## trigonal Ag2CuAl9 (P-3m1)
PET-OMat-S (machine-learned potential) results
cell volume per atom: 16.3 Å3/atom

## tetragonal V2Sn (I4/mmm), (100) in-plane biaxial strain of +2%
r2SCAN results
cell length c: 9.056 Å
calculated density: 7.630 g/cm³
mean nearest-neighbour distance: 2.652 Å
shortest Sn–X distance (X in the first shell): 2.827 Å
largest Sn–ligand distance in the first coordination shell: 2.863 Å
out-of-plane strain normal to (100): -1.806 %

## cubic MgLu3O (Pm-3m), (111) in-plane biaxial strain of +1%
PET-OMAD-S (machine-learned potential) results
lowest q = 0 optical phonon frequency ν_opt (minus sign if imaginary): 91.44 cm^-1

## CaAg3Zn2 (Cmmm)
PBEsol results
formation energy per atom: -0.23 eV atom⁻¹